First-principles data

A carbon–magnesium defect pair (C_Si–Mg_Si) in 4H-silicon carbide (4H polytype, charge -1, spin 1/2, on the quasi-cubic site of Si and the quasi-cubic site of Si, about C1 symmetry, nucleus: Si with 4 C at 1.87 to 1.92 Å, 4.29 Å from the atom with the most spin) was studied in r²SCAN on HSE06 geometries (remark: the isotropic part lacks core polarization), where its isotropic ²⁹Si hyperfine coupling a equals -6.41 MHz and its axial ²⁹Si hyperfine coupling b (A∥ = a + 2b) equals -3.37 MHz. Within r²SCAN on HSE06 geometries, a gallium–cobalt defect pair (Ga_Si–Co_i) in Si (silicon) (charge 0, spin 1, about C3v symmetry, nucleus: Si with 4 Si at 2.35 to 2.36 Å, 4.49 Å from the atom with the most spin, mean of 6 alike) (remark: the isotropic part lacks core polarization) is found to have an isotropic ²⁹Si hyperfine coupling a of -5.65 MHz and an axial ²⁹Si hyperfine coupling b (A∥ = a + 2b) of -0.70 MHz. Hf on Si's site next to Mg on Si's site in β-Si3N4 in P63/m (charge -1, spin 1/2, about Cs symmetry, nucleus: Si with 4 N at 1.69 to 1.72 Å, 1.69 Å from the atom with the most spin) was studied in DD-PBE0 on HSE06 geometries (remark: the isotropic part lacks core polarization), where its isotropic ²⁹Si hyperfine coupling a equals 28.2 MHz and its axial ²⁹Si hyperfine coupling b (A∥ = a + 2b) equals 0.54 MHz.